Computed values

Ba2SrSi3O9 (R-3m) by rigid-ion Morse (force field) => atomic volume 12.0 Å^3/atom